InGaZnO₄ (amorphous, quench rate = 3 K/ps), O atom (bonded to 1 In, 1 Ga and 2 Zn; 3.55 Å from the defect) at interstitial H (charge +1; as a hydroxyl; nearest metals Zn at 2.6 Å, Ga at 2.6 Å, Zn at 2.7 Å, In at 2.8 Å and In at 3.2 Å)
functional: DFT (r2SCAN)
remark: not checked against measurements; a learned potential made the glass; includes a lasting rearrangement of the glass; without the cell's charged background, about 0.2 eV higher per unit of positive charge; with the core hole its sign may differ
initial-state O 1s core-level binding energy shift relative to the O average in the defect-free film: -0.49 eV
initial-state ΔBE(O 1s) vs. the same atom without the defect: -0.14 eV